Within LDA on r2SCAN+rVV10 geometries, a free-standing (111) film of 3 cation layers cut from cubic P-43m HfO2 (bare, held to its symmetry) (remark: not checked against measurements; keeps its phase only while its symmetry is held) is found to have a surface energy σ (mean of both faces) of 1.42 J/m², a relative energy with the bulk monoclinic (P21/c) phase set to zero of 783.8 meV per cation and a magnitude of the vacuum-level offset between the two faces of 0.03 eV.
a free-standing (001) film of 8 cation layers cut from tetragonal (P42/nmc) ZrO2 (indexed on a 3.6 × 3.6 × 5.2 Å cell, bare) was studied in r2SCAN+rVV10 (remark: not checked against measurements), where its surface energy σ (mean of both faces) equals 1.65 J/m², its relative energy with the bulk monoclinic (P21/c) phase set to zero equals 393.8 meV per cation, its E(parent bulk) − E(monoclinic P21/c bulk) equals 60.9 meV per cation and its magnitude of the vacuum-level offset between the two faces equals 0.00 eV.
Within r2SCAN+rVV10, an isolated slab with 5 metal-atom layers built from bulk non-polar Pbcn Hf₀.₅Zr₀.₅O₂ in the (001) orientation (clean slab, Hf and Zr on alternating planes, indexed to a 5.0 × 5.7 × 5.2 Å bulk cell) (remark: not checked against measurements) is found to have a surface energy σ (mean of both faces) of 1.95 J/m², a relative energy with the bulk monoclinic (P21/c) phase set to zero of 816.2 meV per cation, an E(parent bulk) − E(monoclinic P21/c bulk) of 131.8 meV per cation and a magnitude of the vacuum-level offset between the two faces of 0.00 eV.